Computed values

When Sn substituting for Ru at the Σ5 (310)[001] symmetric tilt grain boundary in CsCl-type RuAl (substituting for Ru 0.6 Å from the boundary plane, one solute atom per 0.84 nm²) is calculated with DFT-r2SCAN (remark: not checked against measurements), the segregation energy from a substitutional site in bulk RuAl (negative if bound) is 0.21 eV.